According to HSE06, Al on Hf's site next to a vacancy of O in HfO2 (Pca21) (charge 0, spin 1/2, on the O site with 4 Hf at a mean 2.18 Å, about C1 symmetry, nucleus: O with 4 Hf at 2.12 to 2.32 Å, 4.12 Å from the atom with the most spin) (remark: the electron may be partly the host's own) has an isotropic ¹⁷O hyperfine coupling a of -8.28 MHz, an axial ¹⁷O hyperfine coupling b (A∥ = a + 2b) of -3.05 MHz, a net spin on the atom (in its Voronoi cell) of 0.052 electrons, a net s spin on the atom (in its PAW sphere) of 0.001 electrons and a net p spin on the atom (in its PAW sphere) of 0.010 electrons.
According to r²SCAN on HSE06 geometries, a La–Ta defect pair (La_Hf–Ta_Hf) in HfZrO4 (No. 7) (polar orthorhombic phase, Hf and Zr in alternate (001) planes, charge -1, spin 1/2, about C1 symmetry, nucleus: O with 1 Ta at 2.14 Å, 2 Zr at 2.15 to 2.26 Å and 1 Hf at 2.26 Å, 2.14 Å from the atom with the most spin) (remark: in a test radical the isotropic part was over 25% off the all-electron value) has an isotropic ¹⁷O hyperfine coupling a of -2.25 MHz and an axial ¹⁷O hyperfine coupling b (A∥ = a + 2b) of -3.67 MHz.
At the HSE06 level, Ru at the Ti position in antiferrodistortive SrTiO3 (charge +1, spin 3/2, about C1 symmetry, nucleus: O with 1 Ru at 1.91 Å, 1 Ti at 2.07 Å and 2 Sr at 2.66 to 2.74 Å, 1.91 Å from the atom with the most spin) (remark: some of the distortion may be the host's own) shows an isotropic ¹⁷O hyperfine coupling a of -3.95 MHz, an axial ¹⁷O hyperfine coupling b (A∥ = a + 2b) of 5.20 MHz, a quadrupole coupling eQVzz/h of ¹⁷O of -4.49 MHz, a field-gradient asymmetry η of 0.02, a net spin on the atom (in its Voronoi cell) of 0.170 electrons and a net s spin on the atom (in its PAW sphere) of 0.002 electrons.
At the r²SCAN on HSE06 geometries level, a N–Y defect pair (N_O–Y_Zr) in monoclinic ZrO2 (charge +3, spin 1/2, on the O site with 3 Zr at a mean 2.09 Å, about C1 symmetry, nucleus: O with 1 N at 1.34 Å and 3 Zr at 2.28 to 2.58 Å, 1.34 Å from the atom with the most spin) (remark: in a test radical the isotropic part was over 25% off the all-electron value) shows an isotropic ¹⁷O hyperfine coupling a of -30.9 MHz and an axial ¹⁷O hyperfine coupling b (A∥ = a + 2b) of -32.4 MHz.
At the PBEsol on HSE06 geometries level, a Fe–Si defect pair (Fe_Ga–Si_Ga) in monoclinic Ga2O3 (charge +1, spin 5/2, on the Ga site with 4 O at a mean 1.84 Å and the Ga site with 6 O at a mean 2.00 Å, about Cs symmetry, nucleus: O with 2 Ga at 1.84 Å and 1 Fe at 1.96 Å, 1.96 Å from the atom with the most spin) shows an isotropic ¹⁷O hyperfine coupling a of -17.3 MHz, an axial ¹⁷O hyperfine coupling b (A∥ = a + 2b) of -1.51 MHz, a quadrupole coupling eQVzz/h of ¹⁷O of 5.35 MHz and a net spin on the atom (in its Voronoi cell) of 0.154 electrons.
At the r²SCAN on HSE06 geometries level, a C–Ga defect pair (C_Al–Ga_Al) in sapphire (Al2O3) (charge +3, spin 1, about C1 symmetry, nucleus: O with 4 Al at 1.87 to 2.07 Å, 2.44 Å from the atom with the most spin) (remark: in a test radical the isotropic part was over 25% off the all-electron value) shows an isotropic ¹⁷O hyperfine coupling a of -15.0 MHz and an axial ¹⁷O hyperfine coupling b (A∥ = a + 2b) of -15.7 MHz.
According to PBEsol on HSE06 geometries, Y at the La position in hexagonal La2O3 (charge +1, spin 1/2, about C1 symmetry, nucleus: O with 5 La at 2.77 to 2.85 Å, 1 Y at 2.92 Å and 6 O at 2.96 to 3.14 Å, with the most spin) has an isotropic ¹⁷O hyperfine coupling a of -15.8 MHz, an axial ¹⁷O hyperfine coupling b (A∥ = a + 2b) of -65.0 MHz, a quadrupole coupling eQVzz/h of ¹⁷O of -7.94 MHz and a net spin on the atom (in its Voronoi cell) of 0.470 electrons.
At the DD-PBE0 on HSE06 geometries level, a La–vacancy defect pair (La_Zr–V_O) in zircon (ZrSiO4) (charge 0, spin 1/2, about Cs symmetry, nucleus: O with 1 Si at 1.61 Å and 2 Zr at 2.15 to 2.31 Å, 1.61 Å from the atom with the most spin, mean of 2 alike) (remark: this charge is never the stable one) shows an isotropic ¹⁷O hyperfine coupling a of -32.2 MHz, an axial ¹⁷O hyperfine coupling b (A∥ = a + 2b) of -9.93 MHz, a quadrupole coupling eQVzz/h of ¹⁷O of -3.01 MHz and a net spin on the atom (in its Voronoi cell) of 0.058 electrons.